DFT results

anisotropic Eliashberg theory in PBEsol gives ThCr2Si2-type BaRu2As2 in I4/mmm a critical temperature within the anisotropic Migdal–Eliashberg formalism of 0.0 K. anisotropic Eliashberg theory in PBEsol gives SnTh in No. 225 a critical temperature within the anisotropic Migdal–Eliashberg formalism of 0.0 K. anisotropic Eliashberg theory in PBEsol gives LiSn3 in Pm-3m a critical temperature within the anisotropic Migdal–Eliashberg formalism of 6.0 K. anisotropic Eliashberg theory in PBEsol gives IrTiSi in No. 62 a critical temperature within the anisotropic Migdal–Eliashberg formalism of 5.6 K. Experiment gives PtAl2 (Fm-3m) a superconducting temperature of 0.55 K. anisotropic Eliashberg theory in PBEsol gives fluorite-type platinum dialuminide in No. 225 a critical temperature within the anisotropic Migdal–Eliashberg formalism of 0.3 K. anisotropic Eliashberg theory in PBEsol gives Nb2MoB2 in P4/mbm a critical temperature within the anisotropic Migdal–Eliashberg formalism of 0.0 K. anisotropic Eliashberg theory in PBEsol gives PdLaP in No. 194 a critical temperature within the anisotropic Migdal–Eliashberg formalism of 0.0 K. anisotropic Eliashberg theory in PBEsol predicts that SnNa in No. 123 has a critical temperature within the anisotropic Migdal–Eliashberg formalism of 2.9 K. anisotropic Eliashberg theory in PBEsol gives Ra2Pt in P63mc a critical temperature within the anisotropic Migdal–Eliashberg formalism of 0.0 K. anisotropic Eliashberg theory in PBEsol predicts that RhLi₂H₃ in No. 71 has a critical temperature within the anisotropic Migdal–Eliashberg formalism of 0.2 K. anisotropic Eliashberg theory in PBEsol gives Ti3HgC in Pm-3m a critical temperature within the anisotropic Migdal–Eliashberg formalism of 0.0 K. anisotropic Eliashberg theory in PBEsol predicts that AlZnLi₂ in No. 216 has a critical temperature within the anisotropic Migdal–Eliashberg formalism of 0.0 K. anisotropic Eliashberg theory in PBEsol gives ScLaS₂ in No. 166 a critical temperature within the anisotropic Migdal–Eliashberg formalism of 0.1 K. Experimentally, Bi2Pd (phase not stated) has a superconducting temperature of 1.7 K (half of normal resistance lost). anisotropic Eliashberg theory in PBEsol gives Bi₂Pd in No. 205 a critical temperature within the anisotropic Migdal–Eliashberg formalism of 0.3 K. anisotropic Eliashberg theory in PBEsol predicts that Ga₂Li₃ in No. 166 has a critical temperature within the anisotropic Migdal–Eliashberg formalism of 0.0 K. anisotropic Eliashberg theory in PBEsol gives TaNb in Pm-3m a critical temperature within the anisotropic Migdal–Eliashberg formalism of 10.9 K. anisotropic Eliashberg theory in PBEsol gives PdNa₂H₅ in No. 123 a critical temperature within the anisotropic Migdal–Eliashberg formalism of 0.0 K. anisotropic Eliashberg theory in PBEsol predicts that PtZr₆Sb₂ in No. 189 has a critical temperature within the anisotropic Migdal–Eliashberg formalism of 0.2 K. anisotropic Eliashberg theory in PBEsol gives SrTl3 in P63/mmc a critical temperature within the anisotropic Migdal–Eliashberg formalism of 2.8 K. anisotropic Eliashberg theory in PBEsol predicts that Ga₄Sr in No. 139 has a critical temperature within the anisotropic Migdal–Eliashberg formalism of 0.0 K. anisotropic Eliashberg theory in PBEsol gives PbTl₂Sc₆Y₃C₃ in No. 123 a critical temperature within the anisotropic Migdal–Eliashberg formalism of 0.0 K. anisotropic Eliashberg theory in PBEsol gives Th₂La in No. 129 a critical temperature within the anisotropic Migdal–Eliashberg formalism of 2.5 K. anisotropic Eliashberg theory in PBEsol gives Th2ZnSi3 in P-6m2 a critical temperature within the anisotropic Migdal–Eliashberg formalism of 0.2 K. anisotropic Eliashberg theory in PBEsol predicts that silicon phosphide (SiP) in No. 225 has a critical temperature within the anisotropic Migdal–Eliashberg formalism of 4.2 K.